First-principles data

an extra Ir atom in amorphous Ta40W35Si25 (relaxed from the largest voids, mean over sites) was studied in RPBE on r2SCAN geometries (remark: not checked against measurements; a learned potential made the glass; the glass settled further at some sites), where its solution energy relative to bulk Ir equals -0.39 eV.